Simulation summary

Calculations on Ba2SbO2Se2 (I4/mmm) with r²SCAN yield a Drude plasma frequency of 2.16 eV, a r.m.s. Fermi speed of 5.16 ×10⁵ m/s, a ρ_0λ product of 55.4 ×10⁻¹⁶ Ω m², a lowest plasma frequency ω_p of 0.40 eV, a maximum plasma energy ħω_p of 2.63 eV and a ρλ product along the best axis of 37.4 ×10⁻¹⁶ Ω m².